DFT results

| compound | method | magnetic moment [μB per atom] | measured |
|---|---|---|---|
| tetragonal dimanganese antimonide | DFT (PBE) | 0.5 | saturation moment per atom 0.627 μB (0 K, absolute saturation) |